Computed values

When a Si vacancy near the interface between SiO2 and relaxed Si0.25Ge0.75(001) (1.0 Å into the Si0.25Ge0.75 from interface 1, at a site bonded to 1 Ge + 1 O + 2 Si) is calculated with hybrid DFT (HSE06) (remark: one site in one model; this method missed its lab check), the isotropic Si-29 hyperfine coupling constant of the atom with the largest spin density, charge state -1 is -276.1 MHz. When a surface Hf atom (bonded to 6 O, and to N of the adsorbate; 3.2 Å below the adsorbate-free surface's top heavy atom) beside intact adsorbed SiH2(NMe2)2 on amorphous HfO2 with 6.7 OH per nm² (coverage 0.84 per nm²) is calculated with PBEsol ΔSCF on r2SCAN+rVV10 geometries (remark: its lab check passed, but had no case like this; one small patch, and a learned potential made the glass; its calibration, in a metal, may not carry over; less sure for a transition metal in a compound), the Hf 4f7/2 core-level binding energy (CLBE, from the surface's pre-adsorption vacuum level, aligned to one measured peak) is 20.45 eV. When vacancy-mediated In diffusion in vanadium mononitride (VN) in P-6m2 (from substitutional In on the N sublattice plus an N vacancy, the most stable pair having In on an V site) is calculated with DFT (r2SCAN) (remark: a structure wasn't relaxed in its final electronic state), the QB(In, TS) from Bader charge analysis is -0.29 e, the transition-state indium magnetic moment is 0.02 μB, the defect relaxation volume in the saddle-point configuration is 22.6 Å^3, the shortest In–N separation in the transition-state geometry is 2.30 Å and the shortest In–V separation in the transition-state geometry is 2.30 Å. When Cs adatom on a free-standing 1T-HfS2 monolayer with a nearest-neighbour S divacancy across the layer, one vacancy in the top and one in the bottom face (transition-state structure for through-plane migration across the sheet) is calculated with r2SCAN+rVV10, the deformation energy, E_def, of the 2D sheet is 2.50 eV.